GGA-PBEsol predicts that Sr₄AlGa₃O₁₀ in Fmm2 has a calculated smallest direct gap of 1.994 eV.
r²SCAN predicts that Ti₆Ga₂O in Fm3̄m has a volume of 15 Å³/atom.